Simulation summary

Al3P2As (I-4m2), +1.5% biaxial strain in the (001) plane, other dimensions held by r2SCAN => lowest ω_opt(Γ) (< 0 if imaginary) 120.4 cm^-1
NaCuHgSnSSe3 (P1) by PBEsol => E_form -0.42 eV atom⁻¹
Cd3Pt4In (I4/mmm) by optB86b-vdW (remark: doubtful: it includes the strain energy of another functional's geometry) => E_form -0.35 eV atom⁻¹
Rb2MnCl5Br (I4mm) by TASK (remark: doubtful) => orientationally averaged effective hole mass (harmonic average) 1.469 m₀
ZrTiMo2Si4 (Pm) by PBEsol => DOS within ~0.2 eV of E_F 0.542 states/eV per atom, modulus of rigidity (Hill average) 96.22 GPa, polycrystalline Young's modulus (Hill) 245.8 GPa, Poisson's ratio from the Hill-averaged bulk and shear moduli 0.277, polycrystalline longitudinal sound velocity 7.104 km/s, polycrystalline transverse sound velocity 3.944 km/s
AuPt2 (C2/m) by HSE12s => DOS within ~0.4 eV of E_F 0.779 states/eV per atom
Ruddlesden-Popper K3Zn2F7 by r2SCAN+D3(BJ)-ATM => computed lowest direct band-gap energy E_dir 6.361 eV
Gd2MnFe2 (Immm), at 7.5 GPa by LDA+U => DOS within ~0.2 eV of E_F 1.017 states/eV per atom, spin polarisation near the Fermi level -1.37 %, largest local spin magnetic moment μ_spin 6.995 μB
RhIn2 (Fm-3m) by PBEsol => average Fermi velocity 8.492 10⁵ m/s, modulus of rigidity (Hill average) 31.54 GPa, polycrystalline Young's modulus (Hill) 86.26 GPa, polarization-averaged intraband plasma energy 7.125 eV, mean ρ_0 × λ over crystal directions 8.916 10⁻¹⁶ Ω m², energy per atom referenced to the I4/mcm structure 52.93 meV atom⁻¹
Y3NiGa3Si2 (P-62m) by PBEsol+DMFT => largest screened d-shell local moment in the paramagnetic phase 0.094 μB, maximum equal-time d-shell moment 1.018 μB, quasiparticle mass renormalization 1.088
In2GaAl2Sb5 (R3m) by r2SCAN+D3(BJ)-ATM (remark: doubtful: the gap is so narrow that the bands may be inverted) => CBM effective mass 0.05 m₀
Al8P5Sb3 (Pm), +2.25% biaxial strain in the (010) plane, other dimensions held by MACE-MPA-0+D3(BJ) (machine-learned potential) => lowest ω_opt(Γ) (< 0 if imaginary) 49.40 cm^-1
AgAl3As2Se2 (P-4m2) by r2SCAN0 => computed lowest direct band-gap energy E_dir 3.022 eV
Ga4As3Bi (Amm2) by GFN1-xTB (tight binding) => volume 27.4 Å^3/atom
YNiCuSi2 (I-4m2) by MACE-MPA-0 (machine-learned potential) => E_form -0.73 eV atom⁻¹
AlIn3O4F4 (P3m1) by r2SCAN => E_form -2.41 eV atom⁻¹
Hf2ZrVN4 (P-6m2) by PBEsol => E_form -1.58 eV atom⁻¹
Ba4NiZn (P4/mmm) by HSE06 => DOS within ~0.2 eV of E_F 0.923 states/eV per atom
Ga2BP3 (Imm2) by r2SCAN => CBM effective mass 0.33 m₀
RbLiGa2S4 (I-4), +1% biaxial strain in the (100) plane by HSE06 (remark: without LO-TO splitting) => top zone-centre optical mode 368 cm^-1
Au3Zn (Pm-3m) by SCAN (remark: doubtful) => average Fermi velocity 10.70 10⁵ m/s
BiCuSeO (P4/nmm) by r2SCAN0 => computed band-gap energy 2.13 eV [measured: band gap = 0.8 eV (ZrSiCuAs type, approximate)]
La4PtIn3 (Pmm2) by MACE-MPA-0 (machine-learned potential) (remark: doubtful: it relaxed to a cell whose proportions differ from the given one's by over 8%) => E_form -0.62 eV atom⁻¹
B33 NiTi, -1% biaxial strain in the (001) plane by r2SCAN => a-axis length 2.869 Å, unit cell dimension b 9.280 Å, lattice parameter c 4.024 Å, crystallographic density D_x 6.607 g/cm³, average nearest-neighbour interatomic distance 2.525 Å, shortest Ni–X distance (X in the first shell) 2.525 Å [measured: unstrained NiTi (phase not stated): density = 6.45 g/cm³ (near-equiatomic alloy)]
Hf2NbV5S12 (P1), +2.4% biaxial strain in the (001) plane by MACE-MPA-0 (machine-learned potential) => volume 20.3 Å^3/atom
Ga4P2AsSb (Pmm2) by HISS => CBM effective mass 0.17 m₀
Mg4Zn2S4TeSe (Cm) by PBEsol => average high-frequency dielectric constant 5.221, direction-averaged n(0) 2.285
Nb3CuAu2Zn6 (Cmmm), -2.4% uniaxial strain along [010] by r2SCAN => a-axis length 4.059 Å, unit cell dimension b 11.77 Å, lattice parameter c 7.648 Å, crystallographic density D_x 10.26 g/cm³, average nearest-neighbour interatomic distance 2.674 Å, shortest Cu–X distance (X in the first shell) 2.642 Å
Zn2SnGePAs3 (P1) by PBEsol => volume 23.0 Å^3/atom
CrWPt2 (C2/m) by PBEsol+DMFT => largest screened d-shell local moment in the paramagnetic phase 1.926 μB, maximum equal-time d-shell moment 2.715 μB, quasiparticle mass renormalization 2.825
Si2CGe (P-4m2), at 2.5 GPa by r2SCAN => ΔV/V -1.925 %
SrCaCl4 (P4/mmm), 1 + 1 superlattice by LDA (remark: doubtful: it includes the strain energy of another functional's geometry) => E_form -2.66 eV atom⁻¹